Computed values

H_i defect in amorphous In-Ga-Zn oxide, cation ratio In:Ga:Zn = 1:3:2, S8 (168-atom structural model)
functional: r2SCAN + transition-state theory
remark: a learned potential made the glass; the activation energy is too high, to judge by measurements
log10 of the defect's diffusivity in cm²/s (at 100 °C, Fermi level at the conduction band minimum, with trapping at charge -1): -17.0
log10 of the defect's diffusivity in cm²/s (at 200 °C, Fermi level at the conduction band minimum, with trapping at charge -1): -13.7
log10 of the defect's diffusivity in cm²/s (at 300 °C, Fermi level at the conduction band minimum, with trapping at charge -1): -11.6
log10 of the defect's diffusivity in cm²/s (at 400 °C, Fermi level at the conduction band minimum, with trapping at charge -1): -10.1

amorphous In-Zn-O with In:Zn = 5:1, O atom (bonded to 4 In; 2.85 Å from the defect) at interstitial H (charge -1; as H on metal; nearest metals In at 1.9 Å, In at 1.9 Å, Zn at 2.8 Å, Zn at 2.9 Å and In at 3.1 Å)
functional: LAK on r2SCAN geometries
remark: such values missed their lab check; a learned potential made the glass; usually not the lowest form at this charge; includes a lasting rearrangement of the glass
quadrupole coupling C_Q of ¹⁷O: 1.43 MHz

t-phase HfO2 (space group P42/nmc) with 12.5 cation% Ce, coherent with the (111) plane of the polar phase at 0% biaxial strain, in its own most stable orientation, one SQS supercell (Hf28Ce4O64)
functional: r2SCAN+rVV10
remark: not checked against measurements; the tetragonal cell is distorted, and is tetragonal only on average
shortest edge of the pseudocubic cell: 5.116 Å
middle edge of the pseudocubic cell: 5.129 Å
longest edge of the pseudocubic cell: 5.186 Å

HfAl2O5 in the amorphous state, reaction Hf-O + H2O → Hf-OH + H-O of one molecule with one Hf-O bond, at a representative 2.08 Å Hf–O bond, with the attacked Hf coordinated by 7 O, and the leaving O by 1 Al and 3 Hf at 100°, 100° and 115° to that bond
functional: PBE0-D3(BJ) on r2SCAN+rVV10 geometries
remark: the same calculation in r2SCAN+rVV10 missed its lab check on reaction energies; a learned potential made the glass; other bonds change too; the search is unsure in glasses with a metal; the molecule falls apart with no barrier; the attacked bond doesn't fully break
reaction energy (from the free gas and the empty glass, negative if favourable): -0.01 eV

the gas-phase dissociation SiF3Cl → SiF3 + Cl
functional: ωB97M-V//ωB97X-D3(BJ)
remark: not checked against measurements
bond dissociation energy at 0 K: 5.10 eV

beta-Ga2O3 (space group C2/m), Mg on Ga's site next to a vacancy of O, charge +1, on the O site with 4 Ga at 1.87 to 2.08 Å and the Ga site with 6 O at 1.94 to 2.08 Å, atom: O with 2 Ga at 1.81 Å and 1 Mg at 1.91 Å, 1.9 Å from the defect
functional: PBEsol ΔSCF on r2SCAN geometries
remark: such values missed their lab check
core-level O 1s binding-energy shift (relative to the same site in the perfect crystal): -0.23 eV
core-level O 1s binding-energy shift (relative to the mean over O's sites in the perfect crystal): -0.12 eV

CdI2-type HfS2, tin at the hafnium position (Sn_Hf), each chemical potential set to the energy per atom of the pure element
functional: r2SCAN+rVV10 with HSE06 band edges
remark: not checked against measurements
formation energy with Fermi level in mid gap: 4.36 eV
most stable charge with Fermi level in mid gap: 0.00 e

hydroxylated monoclinic HfO2(-111) surface (2.3 terminal OH/nm², 2.3 bridging OH/nm²), O atom (in C2H7HfNO; bonded to H and Hf) of the adsorbed product of the step (O)2Hf(NMe2)2* + H2O → (O)2Hf(NMe2)(OH)* + HNMe2 (earlier: Hf(NMe2)4 binds at O-H and loses NMe2 as HNMe2, then the grafted group loses NMe2 as HNMe2 to another O-H), adsorbed at a surface density of 0.76 × 10¹⁴ per cm²
functional: r2SCAN ΔSCF on r2SCAN+rVV10 geometries
remark: not checked against measurements; the product may have lower forms
core-level O 1s binding-energy shift (relative to O bonded to 2 H in gaseous H2O): -3.27 eV
initial-state part of the O 1s shift (relative to O bonded to 2 H in gaseous H2O): -0.39 eV
final-state (screening) part of the O 1s shift (relative to O bonded to 2 H in gaseous H2O): -2.88 eV

gas-phase ion-pair formation e⁻ + SiMe3(NHSiMe3) → SiMe2(NHSiMe3)⁺ + CH3⁻ + e⁻
functional: CCSD(T)//ωB97X-D3(BJ)
remark: not checked against measurements
thermochemical threshold energy at 0 K: 9.33 eV

SiH3OC(CH3)(CHC(CH3)(O))_ad → acac_ad + SiH3_ad on RuSi(110) (CsCl prototype, Ru/Si termination), acac: acetylacetonate
functional: optB88-vdW//rev-vdW-DF2
remark: the same calculation in rev-vdW-DF2 missed its lab check; a lower, chelated state may have been missed; it probably has a faster way to split
activation barrier from the adsorbed reactant: 0.91 eV

InGaZnO4 in the amorphous state, Ga atom (bonded to 4 O; 3.25 Å from the defect) at interstitial H (charge +1; as a hydroxyl; nearest metals Ga at 2.4 Å, Ga at 2.7 Å, Zn at 2.7 Å, Ga at 2.8 Å and Ga at 3.2 Å)
functional: HSE06 on r2SCAN geometries
remark: such values missed their lab check; a learned potential made the glass; includes a lasting rearrangement of the glass
quadrupole coupling C_Q of ⁷¹Ga: 10.0 MHz

Si2Ta (space group P6_422), (0001) surface plane
functional: r2SCAN+rVV10//rev-vdW-DF2
remark: not checked against measurements
work function: 4.29 eV
expt.: Si2Ta (P6222): work function = 4.71 eV (298 K)

F–Si(100)(2×1) with one Si–F bond per dimer atom, O atom (in C2H4O2; bonded to C, and to Si of the surface) of reacted acetic acid (inserted into a surface Si-Si bond), adsorbed at a surface density of 0.85 × 10¹⁴ per cm²
functional: HSE06 ΔSCF on r2SCAN+rVV10 geometries
remark: other products may be lower
core-level O 1s binding energy (from the vacuum level of the adsorbate-free surface, calibrated to one measured line): 538.05 eV

gas-phase ion-pair formation e⁻ + WO2(NMe2) → WO2⁻ + NMe2⁺ + e⁻
functional: CCSD(T)//ωB97X-D3(BJ)
remark: not checked against measurements; spin-contaminated; a ground state's spin is unsure; the ion is taken intact, though it has a lower isomer
thermochemical threshold energy at 0 K: 11.17 eV

gas-phase dissociation Zr(OiPr)3 → Zr(OiPr)2 + OiPr
functional: PBE0-D3(BJ)//ωB97X-D3(BJ)
remark: not checked against measurements; a ground state's spin is unsure
bond dissociation energy at 0 K: 5.13 eV

NNb2 (space group P-31m), cobalt impurity atoms dissolved, Δμi ≤ 0 and vacancy E_f ≥ 0 as the only bounds on the rich limits, no limits from other compounds
functional: PBEsol on r2SCAN geometries
remark: not checked against measurements; this route is in doubt
equilibrium activation energy of diffusion as an interstitial, from its most stable site (Nb-rich): 2.18 eV
equilibrium activation energy of diffusion as an interstitial, from its most stable site (N-rich): 3.79 eV

cubic AlP, hydrogen at the phosphorus position (H_P)
functional: r2SCAN with HSE06 band edges
transition level above valence band (+2/0): 1.23 eV
transition level below conduction band (+2/0): 1.05 eV

half-monolayer (2×1) phase of O in triply coordinated sites on Mo(110), N atom (bonded to N, and to 2 Mo of the surface) of intact adsorbed N2O, adsorbed at a surface density of 0.89 × 10¹⁴ per cm²
functional: r2SCAN ΔSCF on r2SCAN+rVV10 geometries
remark: at best metastable, as a reacted form is lower
core-level N 1s binding energy (from the Fermi level, calibrated to one measured line): 397.20 eV

amorphous Ga-Zn-O with Ga:Zn = 1:5, O atom (bonded to 1 Ga and 2 Zn; 2.70 Å from the defect) at interstitial H (charge +1; as a hydroxyl; nearest metals Ga at 2.3 Å, Zn at 2.6 Å, Ga at 2.7 Å, Zn at 2.9 Å and Zn at 3.1 Å)
functional: DFT-r2SCAN
remark: such values missed their lab check; a learned potential made the glass; the sign means little, as η is near 1
quadrupole coupling C_Q of ¹⁷O: -4.37 MHz
field-gradient asymmetry η: 0.91

NiSi2 (space group Fm-3m), unsupported (111) film with a thickness of 4.97 nm, made, atomic layers: 48, termination: Si on Ni (both surfaces), as-cut outer layer spacing: 0.78 Å, temperature: 300 K, current direction: [10-1], projection: atomic spheres
functional: DFT-r2SCAN
share of the ballistic conductance (layer 25 from the top, Si): 1.1 %
share of the ballistic conductance (layer 26 from the top, Ni): 3.9 %
share of the ballistic conductance (layer 27 from the top, Si): 1.1 %
share of the ballistic conductance (layer 28 from the top, Si): 1.1 %
share of the ballistic conductance (layer 29 from the top, Ni): 4.0 %
share of the ballistic conductance (layer 30 from the top, Si): 1.1 %

atomic I adsorbed on Ni/Si-terminated NiSi(010) (axes b < a < c)
functional: optB88-vdW//rev-vdW-DF2
remark: the same calculation in rev-vdW-DF2 missed its lab check
adsorption energy (negative if bound): -2.66 eV
formation energy (against HI(g) and H2(g)): -1.58 eV

180°-twisted PtS2 bilayer with AbC AcB stacking, site letters run upward, anions uppercase, external field D/ε0 measured along the upward normal, nuclei fixed, step = V_above − V_below in vacuum once the external field's own potential is taken out
functional: DFT (LDA)
remark: not checked against measurements
electrostatic potential step at -2 V/nm: -1674.2 mV
electrostatic potential step at -1 V/nm: -767.0 mV
electrostatic potential step at -0.4 V/nm: -222.8 mV
electrostatic potential step at 0 V/nm: 139.9 mV
electrostatic potential step at 0.4 V/nm: 502.6 mV
electrostatic potential step at 1 V/nm: 1046.6 mV

Zr5Sb3Se (space group P63/mcm), r2SCAN structure
functional: DFT-r2SCAN
ballistic conductance per area (across the (0001) plane): 0.456 ×10¹⁵ S/m²
ballistic conductance per area (across the (10-10) plane): 0.314 ×10¹⁵ S/m²
ballistic conductance per area (across the (11-20) plane): 0.316 ×10¹⁵ S/m²
ballistic conductance per area (across the (10-11) plane): 0.419 ×10¹⁵ S/m²

gas-phase reaction SiCl3(CH2CH2CH3) + Si(OSiH3)3 → SiCl2(CH2CH2CH3) + SiCl(OSiH3)3, second reactant: a molecular model of an E′ centre, which is a threefold Si with an unpaired electron; surface modeled: silica
functional: PW6B95-D3(BJ)//ωB97X-D3(BJ)
remark: not checked against measurements
activation enthalpy at 298 K (from separated reactants, doublet path): 31.5 kJ/mol

amorphous In-Ga-Zn-O (In:Ga:Zn = 1:2:1), In atom (with a share of the trapped electrons; neighbours O at 2.14, 2.15, 2.21 and 2.41 Å; nearest metal Ga at 2.67 Å; 1.85 Å from the defect) at an O vacancy holding one H (charge -1; as H on metal; the missing O was bonded to 2 In and 1 Ga; nearest metals Ga at 1.6 Å, In at 1.9 Å, In at 2.3 Å, In at 3.2 Å and Zn at 3.3 Å)
functional: LAK on r2SCAN geometries
remark: such values missed their lab check, which had only other elements; a learned potential made the glass; metals trap two of the electrons, and in HSE06 such forms are almost never as stable as charge +1
quadrupole coupling C_Q of ¹¹⁵In: -304 MHz
field-gradient asymmetry η: 0.22

P + Co system (two neutral atoms in free space), lowest-energy state found, classical scattering from the repulsive branch, as a function of c.m. collision energy
functional: scalar-relativistic LDA
remark: not checked against measurements
momentum-transfer cross section (at 100 eV): 2.77 Å²
momentum-transfer cross section (at 300 eV): 1.73 Å²
momentum-transfer cross section (at 1000 eV): 0.877 Å²
momentum-transfer cross section (at 3000 eV): 0.409 Å²

α-cristobalite SiO2(101) slab with single (Q3) silanols at a coverage of 4.9 nm⁻², surface O atom (bonded to Si, and to Si of the adsorbate; level with the adsorbate-free surface's top heavy atom) beside the adsorbed product of the step O-H* + SiH(NMe2)3 → O-Si(NMe2)3* + H2, adsorbed at a surface density of 0.61 × 10¹⁴ per cm²
functional: HSE06 ΔSCF on r2SCAN+rVV10 geometries
remark: its lab check passed, but had no case like this; the product may have lower forms
core-level O 1s binding energy (from the vacuum level of the adsorbate-free surface, calibrated to one measured line): 537.47 eV
core-level O 1s binding-energy shift (relative to the substrate's own line): -0.48 eV

(0001)-oriented AlN (uppermost Al sites ¾ NH2, ¼ NH3) with N-bound MoCl4 left by HCl elimination between MoCl5 and a surface N-H group, H2 adsorbed, in-plane cell area 1.00 nm²
functional: r2SCAN+rVV10
remark: the polar slab has an unscreened field; the precursor's own reaction is doubtful
change in the cell's dipole moment on adsorption (positive if its positive end points outward): -0.02 e Å
zero-point correction to the adsorption energy: 0.04 eV
harmonic entropy of adsorption (250 °C, 1 bar): -59 J/(mol K)

Kr + Rb system (two neutral atoms in free space), lowest electronic state found, relative to the separated-atom limit
functional: scalar-relativistic Hartree-Fock
remark: not checked against measurements
interaction energy (0.7 Å apart): 680.9 eV
interaction energy (0.8 Å apart): 429.5 eV
interaction energy (0.9 Å apart): 287.0 eV
interaction energy (1 Å apart): 197.3 eV
interaction energy (1.1 Å apart): 138.1 eV
interaction energy (1.2 Å apart): 98.70 eV

HfO2 in the polar orthorhombic Pca2_1 structure with Al replacing 12.5% and Ti replacing 6.25% of the cations, charge-balanced by vacancies on 3.12% of the O sites, zero stress, single Hf26Al4Ti2O62 SQS, homogeneous polarization switching via Pbcm, O ions crossing the cation planes
functional: DFT-r2SCAN
remark: the same calculation in r2SCAN+rVV10 missed its lab check; the polar phase is strongly distorted; real films switch at far lower fields
intrinsic coercive field from the path's steepest slope (forward): 16.6 MV/cm
intrinsic coercive field from the path's steepest slope (backward): 14.3 MV/cm

gas-phase reaction Si(NH2)2(NMe2)2 → Si(NH2)(NMe2)2 + NH2
functional: ωB97M(2)//PBE0-D3(BJ)
remark: not checked against measurements
bond dissociation enthalpy at 298 K: 473.6 kJ/mol

As2CuLu (space group P4/nmm), structure optimized with r2SCAN
functional: HSE06 + Boltzmann transport with a constant relaxation time
remark: the same calculation in r2SCAN missed its lab check on Hall coefficients for a constant mean free path; the mean Hall coefficient's sign depends on the scattering that is assumed; so anisotropic that a polycrystal's value can lie far from the mean; numerically unsure, as it hardly conducts in one direction
ordinary weak-field Hall coefficient at 295 K (negative if electron-like) (field along a): -11.6 ×10⁻¹⁰ m³/C
ordinary weak-field Hall coefficient at 295 K (negative if electron-like) (field along c): 0.410 ×10⁻¹⁰ m³/C
ordinary weak-field Hall coefficient at 295 K (negative if electron-like) (averaged over directions): -7.58 ×10⁻¹⁰ m³/C